Simulation summary

1. L12 Ni3Co: hybrid DFT (HSE06) cell volume per atom 11 Å^3/atom